Computed values

Compound & Space group & Case & Method & Result \\
\hline
beta-Mg2Si & - & +2.4% [111] uniaxial strain & PET-MAD-S 1.6 (machine-learned potential) & lowest q = 0 optical phonon frequency ν_opt (minus sign if imaginary) 252.9 cm⁻¹ \\
Sc2BiSbSe6 & Cm, monoclinic & [001], [010] shear strain component = +3% & rVV10 & CBM effective mass 0.41 m₀ \\